{"formula": "CaPb₃Zr₄O₁₂", "sg": "P1", "case": "V_Zr⁰ (site 3 of 4), 40-atom cell, from the pure elements", "xc": "HSE06", "defect formation enthalpy ΔH_f [eV]": 13.08}
{"formula": "K₂SrSnBr₆", "sg": "R3", "case": "V_Br⁰ (site 2 of 2), 30-atom cell, from the pure elements", "xc": "r²SCAN+D3(BJ)", "remark": "doubtful: it includes the strain energy of another functional's geometry", "defect formation enthalpy ΔH_f [eV]": 3.72}
{"formula": "In₅AlNP₅", "sg": "Cm", "case": "V_In⁰ (site 1 of 5), 24-atom cell, from the pure elements", "xc": "LDA", "remark": "doubtful: it includes the strain energy of another functional's geometry", "defect formation enthalpy ΔH_f [eV]": 4.44}
{"formula": "L21 TiFe₂Al", "case": "Al_Fe⁰, 32-atom cell, from the pure elements", "xc": "r2SCAN", "remark": "doubtful: it includes the strain energy of another functional's geometry", "defect formation enthalpy ΔH_f [eV]": -0.10}
{"formula": "Mo₂Zn₉Al₃", "sg": "P-3m1", "case": "V_Zn⁰ (next to 2 Mo and 8 Zn), 42-atom cell, from the pure elements", "xc": "r²SCAN+rVV10", "defect formation enthalpy ΔH_f [eV]": 1.18}
{"formula": "Sc₅Sb₄Se", "sg": "Immm", "case": "Se_Sb⁰ (site 2 of 2), 30-atom cell, from the pure elements", "xc": "OFR2", "remark": "doubtful: it includes the strain energy of another functional's geometry", "defect formation enthalpy ΔH_f [eV]": -1.16}
{"formula": "Cu3Si", "sg": "C2/m", "case": "neutral C interstitial, 32-atom cell, Cu-rich", "xc": "rev-vdW-DF2", "remark": "doubtful: it includes the strain energy of another functional's geometry", "defect formation enthalpy ΔH_f [eV]": 3.06}
{"formula": "Pb7S4Se3", "sg": "Cm", "case": "neutral Se vacancy (site 2 of 3), 42-atom cell, from the pure elements", "xc": "PBEsol", "defect formation enthalpy ΔH_f [eV]": 2.14}